Calculated properties

La3InSn3 (space group C2/m) was studied in PET-OMat-S (machine-learned potential) (remark: without LO-TO splitting), where its top zone-centre optical mode equals 142 cm-1.